crystal; system; functional; remark; adsorption energy for molecular (undissociated) adsorption, negative if favorable [eV]
W (110), bare; "AlCl3 adsorbed on a full inhibitor layer of butanethiol (bound by BuSH → C4H9* + S* + ½ H2; 2.7 per nm²), less one molecule per cell,, surface cell area 1.48 nm²"; optB88-vdW//r2SCAN+rVV10; not checked against measurements; -2.36
Ru (0001), bare; "tetrakis(ethylmethylamido)hafnium adsorbed on a full inhibitor layer of bis(dimethylamino)dimethylsilane (bound by SiMe2(NMe2)2 → SiC6H17N2* + ½ H2; 1.9 per nm²), less one molecule per cell,, surface cell area 1.57 nm²"; r2SCAN+rVV10; not checked against measurements; -1.43
Mo (110), bare; "MoCl5 adsorbed on a full inhibitor layer of aniline (bound by aniline → C6H6N* + ½ H2; 2.6 per nm²), less one molecule per cell,, surface cell area 1.54 nm²"; optB88-vdW//r2SCAN+rVV10; not checked against measurements; -5.85
NH2-covered SiO2(101) in the α-cristobalite phase with an areal density of 4.9 NH2/nm²; (dimethylamino)trimethylsilane adsorbed, surface cell area 1.63 nm²; rev-vdW-DF2//r2SCAN+rVV10; "not checked against measurements; the slab has a lower form; the surface is metastable, as it has a lower form"; -0.61
amorphous Si3N4 with surface densities of 4.3 NH2 and 4.3 NH per nm²; "RuO4 adsorbed on a full inhibitor layer of hexafluoroacetylacetone (enol) (bound by Hhfac + NH2* → C5HO2F6* + NH3; 1.7 per nm²), surface cell area 1.16 nm²"; rev-vdW-DF2//r2SCAN+rVV10; "not checked against measurements; one patch of a glass that a learned potential made; the slab has a lower form"; -0.35
Cu (111), bare; "bis(cyclopentadienyl)cobalt adsorbed on a full inhibitor layer of aniline (bound by aniline → C6H6N* + ½ H2; 5.4 per nm²), surface cell area 1.48 nm²"; rev-vdW-DF2//r2SCAN+rVV10; not checked against measurements; -0.61
amorphous HfO2 with 6.7 OH per 100 Å² of surface; "tetrakis(dimethylamido)hafnium adsorbed on a full inhibitor layer of methoxytrimethylsilane (bound by SiMe3(OMe) + H* → SiC3H9* + CH4O; 2.5 per nm²), less one molecule per cell,, surface cell area 1.19 nm²"; HSE06-D3(BJ)//r2SCAN+rVV10; "not checked against measurements; one patch of a glass that a learned potential made"; -1.19
TiN (100), bare; "MoCl5 adsorbed on a full inhibitor layer of bis(dimethylamino)dimethylsilane (bound by SiMe2(NMe2)2 → SiC4H12N* + C2H6N*; 1.1 per nm²), surface cell area 1.78 nm²"; r2SCAN+rVV10; not checked against measurements; -4.62